Calculated properties

Crystal  Symmetry  Method  Remark  Formation energy per atom [eV/atom]  experiment
monoclinic ordered Sn0.25Ge0.125Si0.625  Pm  DFT (PBE)  -  0.09  -
orthorhombic NiCu  Cmmm  DFT-LDA  -  0.05  -
cubic Sr2GaVO6  Fm-3m  DFT (PBEsol)  -  -2.66  -
KBe2BO3F2  R-3c  rSCAN  doubtful: it includes the strain energy of another functional's geometry  -3.09  -
orthorhombic CrMoN2  Pmm2  rSCAN  doubtful: it includes the strain energy of another functional's geometry  -0.44  -
Hf2AuCuSi4  P-4m2  DFT (PBEsol)  -  -0.51  -
orthorhombic GeHf3O8  Pmmm  rSCAN  doubtful: it includes the strain energy of another functional's geometry  -3.22  -
rhombohedral InTiCN  R3m  DFT (PBEsol)  doubtful: it includes the strain energy of another functional's geometry  -0.25  -
VMn2  P63/mmc  TPSS  doubtful: it includes the strain energy of another functional's geometry  -0.11  -
RuAl2  Fddd  DFT (PBEsol)  -  -0.69  -
rutile TiO2  P42/mnm  DFT (PBE)  -  -3.03  formation enthalpy -945 kJ/mol (rutile, 298.15 K)
cubic LiPb2ReO6  Fm-3m  DFT (PBE)  -  -1.56  -
orthorhombic TiNbGe2  Amm2  r2SCAN+rVV10  doubtful: it includes the strain energy of another functional's geometry  -0.35  -
monoclinic MnZnSi2O6  C2/c  PBE+U  -  -2.72  -
orthorhombic WGePt  Amm2  DFT (PBE)  -  0.06  -
hexagonal YRu3Al2  P6/mmm  revPBE  -  -0.38  -